Calculated properties

Calculations on a substitutional potassium impurity at the hafnium site (K_{Hf}) (13-fold site) in Hf3Te2 (I4/mmm) (substitution level 1/15) with mBEEF (remark: doubtful: it includes the strain energy of another functional's geometry) yield a substitutional energy of 2.5 eV.
With HSE06, we obtain for a S2SeY4(10-11) slab (R-3m) (t_film = 16.6 Å) an electronic density of states near the Fermi level (within about 0.2 eV) of 0.471 states/eV per atom.